Q: What does r²SCAN give for YFeC2 [Cc]?
A: The per-atom electron population of the occupied Y(4d) states is 2.0, the yttrium 4d band centre (filled states only, Fermi level at zero) is -3.69 eV, the per-atom electron population of the occupied Fe(3d) states is 6.7, the iron 3d band centre (filled states only, Fermi level at zero) is -2.50 eV, the per-atom electron population of the occupied C(2p) states is 3.3 and the carbon 2p band centre (filled states only, Fermi level at zero) is -5.11 eV.

Q: What does r²SCAN give for the thallium titanium oxide Tl2Ti2O5 [No. 12]?
A: The per-atom electron population of the occupied Tl(6s) states is 1.8, the occupied Tl 6s band center relative to the valence band maximum is -3.10 eV, the per-atom electron population of the occupied Tl(6p) states is 0.7, the occupied Tl 6p band center relative to the valence band maximum is -2.93 eV, the per-atom electron population of the occupied Ti(3d) states is 2.0 and the occupied Ti 3d band center relative to the valence band maximum is -3.04 eV.

Task: estimate the r2SCAN+rVV10 result for SrRhPdBi2 [P21/m].
Answer: per-atom electron population of the occupied Bi(6p) states 3.5 and bismuth 6p band centre (filled states only, Fermi level at zero) -3.21 eV

Task: estimate the r2SCAN+rVV10 result for C13H16FN5O2S2 [No. 2].
Answer: per-atom electron population of the occupied N(2p) states 3.5, occupied N 2p band center relative to the valence band maximum -4.52 eV, per-atom electron population of the occupied S(3p) states 2.6, occupied S 3p band center relative to the valence band maximum -4.73 eV, per-atom electron population of the occupied F(2p) states 5.2 and occupied F 2p band center relative to the valence band maximum -6.16 eV

Task: estimate the r²SCAN result for intermetallic Sc6Rh2In [No. 71].
Answer: per-atom electron population of the occupied Sc(3d) states 1.8, scandium 3d band centre (filled states only, Fermi level at zero) -1.57 eV, per-atom electron population of the occupied Rh(4d) states 8.4, rhodium 4d band centre (filled states only, Fermi level at zero) -2.96 eV, per-atom electron population of the occupied In(5s) states 1.3 and indium 5s band centre (filled states only, Fermi level at zero) -5.94 eV

Q: What does r²SCAN give for CoRu2Ga3 [P4/mmm]?
A: The per-atom electron population of the occupied Co(3d) states is 8.0, the cobalt 3d band centre (filled states only, Fermi level at zero) is -1.66 eV, the per-atom electron population of the occupied Ru(4d) states is 7.5, the ruthenium 4d band centre (filled states only, Fermi level at zero) is -2.09 eV, the per-atom electron population of the occupied Ga(4s) states is 1.0 and the gallium 4s band centre (filled states only, Fermi level at zero) is -7.54 eV.

Task: estimate the r2SCAN+U+rVV10 result for the cesium iron oxide Cs5FeO4 [No. 14].
Answer: per-atom electron population of the occupied Cs(5p) states 5.9, occupied Cs 5p band center relative to the valence band maximum -8.69 eV, per-atom electron population of the occupied Fe(3d) states 5.8, occupied Fe 3d band center relative to the valence band maximum -4.53 eV, per-atom electron population of the occupied O(2p) states 5.3 and occupied O 2p band center relative to the valence band maximum -1.40 eV

Task: estimate the r²SCAN result for intermetallic Sc6Ru5Ir [No. 71].
Answer: per-atom electron population of the occupied Sc(3d) states 1.8, scandium 3d band centre (filled states only, Fermi level at zero) -1.91 eV, per-atom electron population of the occupied Ru(4d) states 7.6, ruthenium 4d band centre (filled states only, Fermi level at zero) -1.65 eV, per-atom electron population of the occupied Ir(5d) states 8.1 and iridium 5d band centre (filled states only, Fermi level at zero) -2.57 eV

Q: What does r²SCAN give for intermetallic Nb2CrIr9 [No. 123]?
A: The per-atom electron population of the occupied Nb(4d) states is 4.1, the niobium 4d band centre (filled states only, Fermi level at zero) is -3.74 eV, the per-atom electron population of the occupied Cr(3d) states is 4.9, the chromium 3d band centre (filled states only, Fermi level at zero) is -2.42 eV, the per-atom electron population of the occupied Ir(5d) states is 7.9 and the iridium 5d band centre (filled states only, Fermi level at zero) is -3.59 eV.

Q: What does r²SCAN give for BaTaSbO6 [No. 163]?
A: The per-atom electron population of the occupied Ba(5p) states is 5.9, the occupied Ba 5p band center relative to the valence band maximum is -9.76 eV, the per-atom electron population of the occupied Ta(5d) states is 2.3, the occupied Ta 5d band center relative to the valence band maximum is -3.15 eV, the per-atom electron population of the occupied Sb(5s) states is 0.7 and the occupied Sb 5s band center relative to the valence band maximum is -7.11 eV.

Q: What does r2SCAN+rVV10 give for Sr2IrSbN [P4/mmm]?
A: The per-atom electron population of the occupied N(2p) states is 4.2 and the nitrogen 2p band centre (filled states only, Fermi level at zero) is -4.88 eV.

Task: estimate the r²SCAN result for the calcium tantalum boride CaTaB4 [No. 191].
Answer: per-atom electron population of the occupied Ta(5d) states 3.8, tantalum 5d band centre (filled states only, Fermi level at zero) -4.31 eV, per-atom electron population of the occupied B(2p) states 2.6 and boron 2p band centre (filled states only, Fermi level at zero) -4.55 eV

Q: What does r²SCAN give for MgZn3 [P63/mmc]?
A: The per-atom electron population of the occupied Zn(3d) states is 10 and the zinc 3d band centre (filled states only, Fermi level at zero) is -8.08 eV.

Q: What does r²SCAN give for intermetallic Nb2Pd5Pt5 [No. 12]?
A: The per-atom electron population of the occupied Nb(4d) states is 3.9, the niobium 4d band centre (filled states only, Fermi level at zero) is -3.58 eV, the per-atom electron population of the occupied Pd(4d) states is 9.2, the palladium 4d band centre (filled states only, Fermi level at zero) is -3.07 eV, the per-atom electron population of the occupied Pt(5d) states is 8.9 and the platinum 5d band centre (filled states only, Fermi level at zero) is -3.59 eV.

Q: What does r2SCAN+rVV10 give for Y4SbAs2 [Cmcm]?
A: The per-atom electron population of the occupied Y(4d) states is 2.1, the per-atom electron population of the occupied Sb(5s) states is 1.5, the antimony 5s band centre (filled states only, Fermi level at zero) is -9.78 eV, the per-atom electron population of the occupied Sb(5p) states is 3.9, the antimony 5p band centre (filled states only, Fermi level at zero) is -2.95 eV and the per-atom electron population of the occupied As(4s) states is 1.5.

Q: What does r²SCAN give for caesium metavanadate (CsVO3) [No. 57]?
A: The per-atom electron population of the occupied Cs(5p) states is 6.0, the occupied Cs 5p band center relative to the valence band maximum is -5.81 eV, the per-atom electron population of the occupied V(3d) states is 3.0, the occupied V 3d band center relative to the valence band maximum is -2.65 eV, the per-atom electron population of the occupied O(2p) states is 4.8 and the occupied O 2p band center relative to the valence band maximum is -1.69 eV.

Task: estimate the r²SCAN result for the sodium manganese scandium sulfide Na2MnScS4 [No. 10].
Answer: per-atom electron population of the occupied Mn(3d) states 5.2, manganese 3d band centre (filled states only, Fermi level at zero) -3.46 eV, per-atom electron population of the occupied Sc(3d) states 1.6, per-atom electron population of the occupied S(3p) states 5.0 and sulfur 3p band centre (filled states only, Fermi level at zero) -2.85 eV

Q: What does r²SCAN give for the lanthanum nickel gallium germanide La2Ni4GaGe3 [No. 115]?
A: The per-atom electron population of the occupied La(5d) states is 2.3, the lanthanum 5d band centre (filled states only, Fermi level at zero) is -2.74 eV, the per-atom electron population of the occupied La(4f) states is 0.2, the lanthanum 4f band centre (filled states only, Fermi level at zero) is -1.83 eV, the per-atom electron population of the occupied Ni(3d) states is 8.9 and the nickel 3d band centre (filled states only, Fermi level at zero) is -1.91 eV.

Q: What does r²SCAN give for scheelite-type barium tungsten oxide [No. 88]?
A: The per-atom electron population of the occupied Ba(5p) states is 6.0, the occupied Ba 5p band center relative to the valence band maximum is -9.60 eV, the per-atom electron population of the occupied W(5d) states is 3.2, the occupied W 5d band center relative to the valence band maximum is -3.20 eV, the per-atom electron population of the occupied O(2p) states is 4.9 and the occupied O 2p band center relative to the valence band maximum is -1.66 eV.

Q: What does r²SCAN give for intermetallic YNiCu [No. 51]?
A: The per-atom electron population of the occupied Y(4d) states is 2.2, the yttrium 4d band centre (filled states only, Fermi level at zero) is -2.50 eV, the per-atom electron population of the occupied Ni(3d) states is 8.9, the nickel 3d band centre (filled states only, Fermi level at zero) is -1.90 eV, the per-atom electron population of the occupied Cu(3d) states is 9.7 and the copper 3d band centre (filled states only, Fermi level at zero) is -3.23 eV.

Task: estimate the r²SCAN result for LiYb4AuO8 [Cmmm].
Answer: per-atom electron population of the occupied O(2p) states 4.9 and occupied O 2p band center relative to the valence band maximum -2.59 eV

Task: estimate the r²SCAN result for intermetallic Ti8AlSn2 [No. 12].
Answer: per-atom electron population of the occupied Sn(5p) states 3.2 and tin 5p band centre (filled states only, Fermi level at zero) -3.11 eV

Task: estimate the r²SCAN result for the palladium tin telluride Pd2SnTe [No. 14].
Answer: per-atom electron population of the occupied Te(5s) states 1.8, tellurium 5s band centre (filled states only, Fermi level at zero) -12.02 eV, per-atom electron population of the occupied Te(5p) states 4.2 and tellurium 5p band centre (filled states only, Fermi level at zero) -3.83 eV

Q: What does r²SCAN give for intermetallic Mg3Pd4Ga [No. 139]?
A: The per-atom electron population of the occupied Pd(4d) states is 9.6, the palladium 4d band centre (filled states only, Fermi level at zero) is -3.41 eV, the per-atom electron population of the occupied Ga(4s) states is 1.3, the gallium 4s band centre (filled states only, Fermi level at zero) is -7.08 eV, the per-atom electron population of the occupied Ga(4p) states is 2.6 and the gallium 4p band centre (filled states only, Fermi level at zero) is -3.53 eV.